First-principles data

Within r²SCAN (VASP, relaxed, mesh: 3), oxygen diffusion via Si⁰–Si¹⁺–O in Si(001)/SiO2 interface model A (entry 16: d(Si–Si) = 2.34 Å, ∠Si–O–Si = 139°) is found to have a formation energy referenced to the atom in crystalline Si of -0.377 eV and a reaction energy of the hop of 4.49 eV.
Within HSE06 (CP2K, on a learned potential's structure), N migration along O-Si⁴⁺-O in a-SiO2 under +4.5% strain (model A, around site 59, Si-O-Si angles 133° and 174°) is found to have a formation energy referenced to the atom in crystalline Si of 2.69 eV and a reaction energy of the hop of 1.21 eV.
Within PET-MAD (a learned potential), carbon diffusion via O-Si⁴⁺-O around site 126 (Si-O-Si bond angles of 162° and 131°) in +1.0%-strained amorphous SiO2 in the presence of an O vacancy is found to have a formation energy referenced to the atom in crystalline Si of 3.37 eV and a reaction energy of the hop of -0.477 eV.
the Si atom jump along Si(0)–Si(2+)–O (entry 28, d(Si–Si) = 2.46 Å, θ(Si–O–Si) = 136°) in Si(111)/SiO2 interface model A was studied in r²SCAN (VASP, on a learned potential's structure, mesh: 2), where its formation energy referenced to the atom in crystalline Si equals 2.20 eV and its reaction energy of the hop equals 1.34 eV.
Within PET-MAD (a learned potential), the migration of arsenic from the NH-substituted O site past Si⁴⁺ to O at the interface of Si(111) with SiO2 (model D, Si–O–Si angles of 148° and 131° around site 27) is found to have a formation energy referenced to the atom in crystalline Si of 5.82 eV and a reaction energy of the hop of -0.482 eV.
Within HSE, O hopping along Si³⁺-S(for O)-Ge(for Si⁴⁺) at a Si(001)/SiO2 interface, model A (across 2: Si-O-Si 124°) at -3.0% strain is found to have a formation energy referenced to the atom in crystalline Si of 1.87 eV and a migration energy of 1.40 eV.
the Si(3+)→O→Si(4+) diffusion step of P (thick Si(001)/SiO2 interface, model D, across site 22, θ(Si-O-Si) = 152°, ε = +2.0%) was studied in HSE06 (CP2K, on a learned potential's structure), where its formation energy referenced to the atom in crystalline Si equals 2.01 eV and its reaction energy of the hop equals 0.154 eV.
the Si⁰→Si¹⁺→O migration step of gallium at the (110)-oriented Si/SiO2 interface (structural model A, entry no. 60, Si–Si = 2.45 Å, Si–O–Si = 150°) was studied in HSE, where its formation energy referenced to the atom in crystalline Si equals 2.28 eV and its migration energy equals 0.174 eV.
the Si(III)–GeH2–Si(IV) migration path of O at the Si(111)–SiO2 boundary (structure A, bridging O replaced by GeH2, across site 22, Si–O–Si = 141°, +2.0% strain) was studied in PET-MAD (a learned potential), where its formation energy referenced to the atom in crystalline Si equals -0.546 eV and its reaction energy of the hop equals -0.120 eV.
Within PET-MAD (a learned potential), Ge hopping along O-Si⁴⁺-O at a Si(110)/SiO2 interface, model A (around 4: Si-O-Si 128° and 177°) at -9.0% strain is found to have a formation energy referenced to the atom in crystalline Si of 4.50 eV and a reaction energy of the hop of 0.097 eV.
Within HSE, Si migration along CH2–Si⁴⁺–O (CH2 substituting for O) at the Si(001)/SiO2 interface (model A, around site 19, Si–O–Si angles 144° and 155°) is found to have a formation energy referenced to the atom in crystalline Si of 3.37 eV and a reaction energy of the hop of 0.760 eV.
Within r²SCAN (VASP, relaxed), S diffusion via Ge (replacing Si⁰) → Si²⁺ → O in Si(111)/SiO2 interface model C (entry 45, d(Si–Si) = 2.42 Å, ∠Si–O–Si = 139°) is found to have a formation energy referenced to the atom in crystalline Si of -2.51 eV, a reaction energy of the hop of 2.50 eV and a migration energy of 3.54 eV.
As hopping along Si¹⁺-Si¹⁺-O at a Si(110)/SiO2 interface, model A (entry 29: Si-Si 2.38 Å, Si-O-Si 143°) at -1.2% strain was studied in r²SCAN (VASP, on a learned potential's structure), where its formation energy referenced to the atom in crystalline Si equals 2.53 eV and its reaction energy of the hop equals 0.995 eV.
Within HSE, the germanium jump along the O–C–O linkage, where carbon substitutes for Si⁴⁺, around site 12 (Si–O–Si bond angles 131° and 129°) in Si(110)–SiO2 interface model A strained by +4.0% is found to have a formation energy referenced to the atom in crystalline Si of 2.11 eV, a reaction energy of the hop of 0.0428 eV and a migration energy of 2.46 eV.
Si hopping along Pb(for Si³⁺)-O-Si⁴⁺ at a Si(110)/SiO2 interface, model D (across 28: Si-O-Si 158°) was studied in PET-MAD (a learned potential), where its formation energy referenced to the atom in crystalline Si equals -0.538 eV and its reaction energy of the hop equals -1.71 eV.
the lead atom hopping via Si⁰–Ge–O, where germanium takes the place of Si³⁺, in model A of the +3.0%-strained Si(001)–SiO2 interface (entry no. 37, Si–Si distance 2.33 Å, Si–O–Si angle 143°) was studied in PET-MAD (a learned potential), where its formation energy referenced to the atom in crystalline Si equals 2.93 eV and its reaction energy of the hop equals 0.535 eV.